First-principles data

HfO2 glass, reaction Hf-O + H2S → Hf-SH + H-O of one molecule with one Hf-O bond, single site chosen for a low-energy TS and product: bond length 2.08 Å, Hf under attack bound to 6 O, departing O bound to 3 Hf with angles of 106° and 147° to that bond | r²SCAN+rVV10 (remark: a learned potential made the glass; the highest of 2 saddles; the attacked bond doesn't fully break; a higher saddle may lie on the way) | computed gamma-point energy gap of the simulation cell at the TS geometry 3.83 eV